Simulation summary

an O vacancy with added Cl near the interface of orthorhombic Hf0.5Zr0.5O2(100) on amorphous SiO2, 0.3 Å into the orthorhombic Hf0.5Zr0.5O2 from interface 1 by HISS (remark: one site in one model; shallow levels aren't counted; includes a wider rearrangement of the stack) => stable charge with the Fermi level at the VBM of orthorhombic Hf0.5Zr0.5O2 3 e, stable charge with the Fermi level at the CBM of orthorhombic Hf0.5Zr0.5O2 -1 e